transition-state theory on optB88-vdW//r2SCAN+rVV10 gives the reaction MoO2Cl2 → MoO2Cl2* (in which the surface's O-Si bond parts) at a full inhibitor layer of aniline (bound by aniline → C6H6N* + H*; 1.4 per nm²), less one molecule per cell, on amorphous SiO<sub>2</sub> after drying, with exposed, strained Si and a free OH coverage of 1.4 per nm² (1.45 nm² surface unit cell, gas-phase pressure of 10 Pa) (remark: not checked against measurements; an unconfirmed saddle; one patch of a glass that a learned potential made; the product can fall back, so it assumes a further step that takes 1 s; the slab has a lower form; with estimated vibrations) a log10 of the net rate per site in s⁻¹ at 250 °C, for this reaction in the absence of competing ones of 3.7, a log10 of the net rate per site in s⁻¹ at 400 °C, for this reaction in the absence of competing ones of 0.6 and a log10 of the net rate per site in s⁻¹ at 550 °C, for this reaction in the absence of competing ones of -1.9.